Simulation summary

O vacancy near the monoclinic-HfO2(001)/amorphous-SiO2 interface, d = 0.7 Å from interface 1 into the monoclinic HfO2 layer, site with 2 Hf nearest neighbours
functional: TASK
remark: one site in one model; shallow levels aren't counted
thermodynamically stable charge state at E_F = E_VBM of monoclinic HfO2: 2 e
charge state of lowest formation energy, Fermi level at the CBM of monoclinic HfO2: 0.00 e